DFT results

compound; symmetry; system; theory; remark; result
PtAuCuIn; I-4m2; (100) surface, 9.9 Å film; r²SCAN+SOC; -; E_vac − EF 4.42 eV
Sc2GeSe4; R3m; S substituting for Se (site 1 of 4), 1 in 16; PET-OMAD-S (machine-learned potential); doubtful: it includes the strain energy of another functional's geometry; substitution energy E_sub -0.02 eV
monoclinic RhPt₂Bi₄; C2/m, #12; -; PET-MAD-S 1.6 (machine-learned potential); -; "modulus of rigidity (Hill average) 26.44 GPa; Hill-averaged Young's modulus 71.10 GPa; ν_VRH 0.344; longitudinal wave velocity of the polycrystalline aggregate 2.935 km/s; polycrystalline shear wave velocity 1.430 km/s; Debye temperature (elastic) 165.0 K"
alpha-silicon nitride; -; niobium dopant on a silicon site (site 2 of 2), 1 in 24; r²SCAN; doubtful: two programs disagree under PBEsol; maximum local spin moment 0.472 μ_B
tetragonal Rh₂PtAl; I4̄m2, #119; -; LDA; -; electronic DOS in a window of about ±0.4 eV centered on the Fermi energy 1.006 states/eV per atom
BaIn; Cmcm; (010) surface, 18.7 Å film; GGA-PBEsol; doubtful; electronic DOS in a window of about ±0.2 eV centered on the Fermi energy 0.491 states/eV per atom
monoclinic ordered GeSb₂S₀.₅Te₃.₅; Cm, #8; neutral antimony-on-germanium antisite (6-fold site), 42-atom cell, from the pure elements; LDA; doubtful: it includes the strain energy of another functional's geometry; ΔEf 0.14 eV
tetragonal Ca₂YCu₂; P4/mbm, #127; neutral yttrium monovacancy, 30-atom cell, from the pure elements; HSE; doubtful: it includes the strain energy of another functional's geometry; ΔEf 0.83 eV